Computed values

Within HSE06 on r2SCAN geometries, the F-43m SiGe host with phosphorus incorporated at 1.56% of the silicon lattice positions (3.7×10²⁰ cm⁻³) (ordered alloy, periodic dopants in charge state q = 0, undoped lattice parameters from r2SCAN, w/o SOC) (remark: not checked against measurements) is found to have a free-electron density normalized to the dopant density (n/N_dop) of 1 and a computed undoped host band gap of 1.092 eV.
Within r2SCAN, InGaZnO4 (R3m) with Zr on 6.25% of the Ga sites (7.7×10²⁰ cm⁻³) (crystal with Ga and Zn in separate layers, periodic array of neutral dopants, at the undoped r2SCAN lattice, no spin-orbit coupling) (remark: not checked against measurements) is found to have a free-electron density normalized to the dopant density (n/N_dop) of 1.
F-43m 3C-SiC with 0.926% Sb occupancy of the Si site (4.5×10²⁰ cm⁻³) (neutral dopants in a periodic supercell, undoped r2SCAN lattice parameters, without SOC) was studied in LAK on r2SCAN geometries (remark: not checked against measurements), where its free-electron density normalized to the dopant density (n/N_dop) equals 1.
Si₃Ge (space group P-4m2) with 12.5% of the Ge atoms replaced by Bi (1.5×10²¹ cm⁻³) (ordered alloy, periodic dopants in charge state q = 0, undoped lattice parameters from r2SCAN, w/o SOC) was studied in HSE06 on r2SCAN geometries (remark: not checked against measurements), where its free-electron density normalized to the dopant density (n/N_dop) equals 1 and its computed undoped host band gap equals 0.905 eV.